Computed values

At the HSE level, the (11-20) surface of KNaPH (space group P3m1) (12.4 Å film) shows an electron affinity χ of 1.5 eV. At the EAM (force field) level, the (110) surface of AgCu3 intermetallic (space group Imma) (7.9 Å thick layer) shows a surface energy per unit area of 1.3 J m-2. At the HSE level, the (11-20) surface of strontium metatantalate (space group P-31m) (10.6 Å thick layer) shows an electron affinity χ of 2.8 eV. At the HISS level, the (10-10) surface of Mg2ScPd2 (space group P-3m1) (11.7 Å film) shows a calculated bandgap energy of 0.0 eV. At the GGA-PBEsol level, the (110) surface of PtCu2Al (space group F-43m) (6.3 Å film) (remark: doubtful) shows a density of states within about 0.2 eV of the Fermi energy of 0.437 states/eV per atom. According to HSE, the yttrium scandium indium nitride Y2Sc3InN6 (space group P4mm) has a calculated widest band gap in the vicinity of the Fermi level of 1.233 eV and a calculated highest occupied to lowest unoccupied eigenvalue gap of 1.233 eV. According to HSE, sodium azide (space group R-3m) has a calculated direct gap E_g,dir of 5.922 eV. At the HSE level, ordered K1.5Na1.5Bi (space group P3m1) shows a calculated widest band gap in the vicinity of the Fermi level of 0.343 eV and a calculated highest occupied to lowest unoccupied eigenvalue gap of 0.343 eV. At the r2SCAN+rVV10 level, a neutral Te-on-Pd antisite (site 1 of 5) in CrPd14Te (space group P4/mmm) (32-atom cell) shows a density of states within about 0.4 eV of the Fermi energy of 1.044 states/eV per atom, a spin polarization ratio near the Fermi energy of 18.25 % and a largest on-site spin moment of 3.445 μB. According to r²SCAN, the neutral hydrogen interstitial in lanthanum bismuth telluride La3Bi2Te (space group Immm) (relative to the pure elements, supercell of 30 atoms) has a formation enthalpy of 0.1 eV. According to BEEF-vdW, CrFe5Ni6 intermetallic (space group C2/m) (remark: doubtful) has a net magnetic moment μ of 1.1 μB per atom. According to r²SCAN, Zr3SeS (space group Cmcm) has an E_mix (ref. Zr3Se2 and Zr3S2, both I4/mmm) of 14.67 meV/atom.